Calculated properties

PBE0-D3(BJ)/SMD//B3LYP-D4 gives the hydrolysis of the Ge–Cl bond of Ge(OH)3-Cl in water (3 further explicit waters, in pure water, associative path) (remark: this method missed its lab check; in ωB97M-V/SMD it lies below a neighboring minimum, so is no barrier from that side) a ΔG of TS2 vs. separated reactants (H transfer, 25 °C) of 12.4 kJ/mol.
DD-PBE0 on HSE06 geometries gives Si-site Ni in 4H-SiC (4H polytype, charge -2, spin 1, on the hexagonal site of Si, about C3v symmetry, nucleus: Ni with 4 C at 2.01 to 2.03 Å, part of the defect and with the most spin) (remark: transition-metal guests' couplings missed their lab check; much of the isotropic part may be the PAW potential's error; the orbital term is left out, and may be large) an A_iso(⁶¹Ni) of 32.1 MHz.
r²SCAN-D4//ωB97X-D3(BJ) predicts that the gas-phase dissociative electron attachment e⁻ + Ru(allyl)I(CO) → RuI(CO) + allyl⁻ (remark: not checked against measurements; a ground state's spin is unsure) has a 0 K thermochemical limit for the reaction of 3.02 eV.
r²SCAN+rVV10 predicts that the ligand transfer F* + SiCl2(CH3)2 → Cl* + SiFCl(CH3)2, which hands Cl to a top Al atom (originally bonded to 3 O and 3 F) on fluorinated α-Al2O3(0001) with 15.3 F/nm² (1.37 nm² cell) (remark: not checked against measurements) has an energy of adsorption before the reaction step (negative if bound) of -0.32 eV and a net reaction energy including product desorption, relative to the separated reactants, for the lowest-energy surface form found of 0.68 eV.
RPBE + Boltzmann transport gives Nb2AlC MAX phase (P63/mmc) (remark: the same calculation in r2SCAN missed its lab check) an a-axis phonon-limited resistivity at 373 K of 18.1 micro-ohm cm, a phonon-limited electrical resistivity along c at 373 K of 78.4 micro-ohm cm and a phonon-limited electrical resistivity at 373 K, averaged over directions of 24.4 micro-ohm cm.
HSE06 predicts that oxygen vacancy (V_O) close to the interface between amorphous Al2O3 and amorphous In3GaZn2O8 (1.4 Å into the amorphous In3GaZn2O8 from interface 2, at a site bonded to 1 Ga + 2 In + 1 Zn) (remark: one site in one model; the glass itself may hold the carrier; not converged with the cell's size; a lower structure may be missing; this method missed its lab check) has a (+2/0) charge transition level above the VBM of amorphous In3GaZn2O8 of 2.18 eV, an E_c − E(+2/0), amorphous In3GaZn2O8 of 0.08 eV, a (+2/0) charge transition level above the VBM of amorphous Al2O3 of 2.68 eV and an E_c − E(+2/0), amorphous Al2O3 of 2.76 eV.
r²SCAN+rVV10 predicts that vacancy-compensated Fe-doped Pca2₁ HfO2, Fe on 18.8% of cation sites and vacancies on 4.69% of O sites (stress-free, one quasi-random Hf26Fe6O61 cell) has a Z*(Fe), mean of 3.68 e, a Z*(Hf), mean of 5.19 e and a Z*(O), mean of -2.58 e.
scalar-relativistic ωB97M-V predicts that a two-atom system of uncharged H and Ne in free space (lowest electronic state found, classical scattering by the repulsive part of the potential, by centre-of-mass energy) (remark: not checked against measurements) has a transport cross section at 100 eV of 0.406 Å², a transport cross section at 300 eV of 0.170 Å² and a transport cross section at 1000 eV of 0.0476 Å².
HSE06 predicts that the Pt–Zn complex (Pt_{Si}–Zn_{Si}) in Si (net spin 0 μB at charge 0 and 1 μB at charge -1) has a ΔQ in the one-dimensional configuration coordinate diagram (0/-1) of 3.65 amu^½ Å and a maximum displacement of any atom between the q = 0 and q = -1 geometries of 0.21 angstrom.
LAK ΔSCF on r²SCAN geometries predicts that an In atom (neighbours O at 2.15, 2.18, 2.20, 2.20, 2.28 and 2.32 Å; nearest metal In at 3.18 Å; 3.63 Å from the defect) at interstitial H (charge +1; as a hydroxyl; nearest metals In at 2.5 Å, In at 2.6 Å, In at 2.6 Å, In at 2.9 Å and In at 3.1 Å) in amorphous In-Ga-Zn oxide (In:Ga:Zn = 10:1:1) (remark: not checked against measurements; a learned potential made the glass; without the cell's charged background, about 0.2 eV higher per unit of positive charge) has an In 3d XPS binding energy shift vs. the mean over In atoms in the defect-free film of -0.07 eV.
rev-vdW-DF2//r²SCAN+rVV10 predicts that octafluorocyclobutane adsorbed on bare bixbyite Y2O3(111) (coverage 0.52 per nm², intact) (remark: not checked against measurements) has an adsorption energy, negative when adsorption is favourable of -0.49 eV.
LDA predicts that polar o-Hf0.5Zr0.5O2 co-doped on the cation sublattice with La (6.25%) and P (6.25%) (stress-free, one quasi-random Hf14Zr14La2P2O64 cell, single domain, axis 1 the long one and 3 along the polarization as counted from fluorite) (remark: not checked against measurements; the polar phase is strongly distorted; a more distorted form of the stress-free polar phase is lower) has an elastic tensor component C44 of 67 GPa, an elastic tensor component C55 of 32 GPa and an elastic tensor component C66 of 69 GPa.
transition-state theory on RPBE//r²SCAN+rVV10 predicts that the etch step (*O)3SiCl + HCl(g) + H2O(g) → (*O)2SiCl2 + *OH + H2O(g) (HCl breaking the Si-O back bond, with H2O as the proton's relay) on amorphous SiO2 with a surface OH density of 4.1 nm⁻² (at the Si that starts bonded to O at 1.60, O at 1.62, O at 1.64 and Cl at 2.04 Å, whose 1.64 Å bond breaks, 1.45 nm² cell) (remark: r2SCAN+rVV10 missed its lab check on barriers; one patch of a glass that a learned potential made; one site of one small amorphous model; the reference surface relaxed to a lower form; the surface is metastable, as it has a lower form) has a log10 of the rate constant in s⁻¹ for passage from the adsorbed state through the TS at 25 °C of -11.4 and a log10 of the rate constant in s⁻¹ for passage from the adsorbed state through the TS at 250 °C of -1.6.
HSE06 gives the vacancy–F complex (Vac_{Ge}–F_{i}) in zincblende Si0.5Ge0.5 (an ordered alloy, in its lowest form at each charge) (remark: not checked against measurements) a hydrostatic strain-induced shift in formation energy for charge state q = -2 at ΔV/V = -1.5%, with E_F at the valence band maximum of -32 meV, a hydrostatic strain-induced shift in formation energy for charge state q = -2 at ΔV/V = +1.5%, with E_F at the valence band maximum of 15 meV, an E_form(ε = -1%) − E_form(ε = 0), uniaxial σ ∥ [110], q = -2, E_F = E_V, lowest-energy orientation of -249 meV and an E_form(ε = +1%) − E_form(ε = 0), uniaxial σ ∥ [110], q = -2, E_F = E_V, lowest-energy orientation of -123 meV.
ωB97M-V/C-PCM//B3LYP-D4 gives the [Ga(OH)3-OSi(OH)3]⁻ + HF2⁻ reaction (Ga–O bond cleavage, aqueous, cluster model of Ga silicate) (3 further explicit waters, etchant at 1 mol/L, a path on which the metal first binds the new group) (remark: this method missed its lab check; continuum solvation is poor at so high a charge; includes the metal's uptake of water; the metal may hold too few waters; forms with a further bridge, which can be much lower, were left out) a Gibbs free energy of the reactant complex relative to the separated reactants at 25 °C of 4.1 kJ/mol, a Gibbs free energy of the first transition state (Ga-F bond formation and H transfer) relative to the separated reactants at 25 °C of 19.3 kJ/mol, a ΔG of the first intermediate (bond unbroken, new non-aqua ligand on the metal) vs. separated reactants at 25 °C of -13.7 kJ/mol, a free energy of the second transition state (formation of the Ga–F bond) relative to the isolated reactants at 25 °C of 1.9 kJ/mol, a ΔG(IM2) relative to isolated reactants (bond unbroken, new metal-bound group other than H₂O, T = 25 °C) of -7.3 kJ/mol and a G_rel of the 3rd TS (Ga-O bond-breaking step, T = 25 °C, zero at isolated reactants) of 29.2 kJ/mol.
r²SCAN predicts that an In atom (neighbours O at 2.06, 2.10, 2.11, 2.15 and 2.41 Å; nearest metal In at 3.09 Å; 2.15 Å from the defect) at an O vacancy (charge +1; the missing O was bonded to 3 In; nearest metals In at 2.1 Å, In at 2.3 Å, In at 2.5 Å, Ga at 3.2 Å and Zn at 3.6 Å) in low-density amorphous InGaZnO4 (4.75 g/cm³) (remark: a learned potential made the glass; it may ionize in a larger cell; this form is never the stable one in HSE06) has a N_s↑ − N_s↓ in the atom's PAW sphere of 0.023 electrons, a p-electron spin moment of the atom within its PAW sphere of 0.009 electrons and a d-projected spin population within the atomic PAW sphere of 0.002 electrons.